{"formula": "orthorhombic PtSi", "sg": "Pnma, no. 62", "case": "under biaxial strain of +1.5% in the (100) plane", "xc": "DFT (r2SCAN)", "near-Fermi-level density of states (DOS, window half-width ≈ 0.2 eV) [states/eV per atom]": 0.232, "E_strained − E_unstrained [meV atom⁻¹]": 6.742, "mean in-plane stress σ∥ (positive = tensile) [GPa]": 4.603}
{"formula": "HfTiZr6Pd4", "sg": "I4mm", "xc": "PET-OMat-S (machine-learned potential)", "V/N [Å^3/atom]": 19.6}
{"formula": "MoSiC2", "sg": "R3m, no. 160", "xc": "hybrid DFT (HSE06)", "remark": "doubtful: it includes the strain energy of another functional's geometry", "E_form [eV atom⁻¹]": 0.34}
{"formula": "ZrTi2AgN", "sg": "P4/mmm", "xc": "r2SCAN+D3(BJ)+SOC", "V/N [Å^3/atom]": 15.1}
{"formula": "SrYO4", "sg": "Cm", "xc": "hybrid DFT (HSE06)", "remark": "doubtful: a missing or small moment may come from starting with too little spin, or none", "calculated E_gap [eV]": 0.00}
{"formula": "Sc2InYN4", "sg": "R-3m", "xc": "DFT (r2SCAN)", "ρ [g cm⁻³]": 5.781, "mean NN distance [angstrom]": 2.302, "a-axis lattice constant [angstrom]": 3.299, "c [angstrom]": 31.97, "average of the 6 shortest interatomic distances from the Y site [angstrom]": 2.388}
{"formula": "ZrTiN2", "sg": "P4/mmm, no. 123", "xc": "DFT-LDA", "V/N [Å^3/atom]": 10.5}
{"formula": "Ag3Co", "sg": "I4/mmm, no. 139", "xc": "hybrid DFT (HSE06)", "remark": "not the ground state", "near-Fermi-level density of states (DOS, window half-width ≈ 0.2 eV) [states/eV per atom]": 0.254, "spin polarization around the Fermi energy [%]": -6.32, "maximum site-projected spin moment [Bohr magnetons]": 2.066}
{"formula": "NbVMo2", "sg": "F-43m, no. 216", "xc": "hybrid DFT (HSE06)", "C44 [GPa]": 21.46, "VRH Poisson's ratio": 0.411, "aggregate compressional wave velocity VP [km/s]": 5.775, "polycrystalline shear wave velocity [km/s]": 2.241, "Debye temperature (elastic) [K]": 304.9}
{"formula": "Sc3Al", "sg": "I4/mmm, no. 139", "case": "using the Sc3Ga cell parameters", "xc": "DFT (r2SCAN)", "ρλ figure of merit for basal-plane transport [10⁻¹⁶ Ω m²]": 28.28, "product of resistivity and electron mean free path along the c direction [10⁻¹⁶ Ω m²]": 36.51}
{"formula": "double perovskite Ba2ScTaO6", "sg": "Fm-3m", "xc": "mBEEF", "E_form [eV atom⁻¹]": -3.47}
{"formula": "AlGa2P2Sb", "sg": "Cm, no. 8", "case": "under biaxial strain of +1% in the (100) plane", "xc": "DFT (r2SCAN)", "remark": "without LO-TO splitting", "ω_max(Γ) [cm^-1]": 421}
{"formula": "NiSn", "sg": "P6_3/mmc, no. 194", "expt.": "NiSn (phase not stated): formation enthalpy = -62.7 kJ/mol (298 K)", "xc": "DFT (r2SCAN)", "E_form [eV atom⁻¹]": -0.21}
{"formula": "K2AlGaTe4", "sg": "I-42m, no. 121", "xc": "DFT (PBEsol)", "electron band mass [m0]": 0.29}
{"formula": "AuCuInGaTe2Se2", "sg": "P1, no. 1", "xc": "PET-OMat-S (machine-learned potential)", "polycrystalline shear wave velocity [km/s]": 1.694, "Debye temperature (elastic) [K]": 185.8}
{"formula": "Mg2Pb3", "sg": "R-3m, no. 166", "xc": "DFT (PBEsol)", "frequency of the lowest Γ-point optical mode (negative values denote imaginary frequencies) [cm^-1]": 17.18}